Computed values

Calculations on a surface O atom (bonded to Si, and to Sn of the adsorbate; level with the adsorbate-free surface's top heavy atom) beside reacted Sn(iPr)(NMe2)3 (turned into C9H27N3Sn (with H2 from the slab, on O)) on low-cristobalite SiO2 (101) facet terminated by single silanols at 4.9/nm² (adsorption density 0.61 nm⁻²) with r2SCAN ΔSCF on r2SCAN+rVV10 geometries (remark: its lab check passed, but had no case like this; other products may be lower) yield an O 1s core-level binding energy (CLBE, from the surface's pre-adsorption vacuum level, aligned to one measured peak) of 536.30 eV, an O 1s binding energy shift relative to the substrate peak of -1.67 eV, an O 1s initial-state shift vs. the substrate line of -0.94 eV and a final-state contribution to the O 1s core-level shift relative to the substrate peak of -0.73 eV.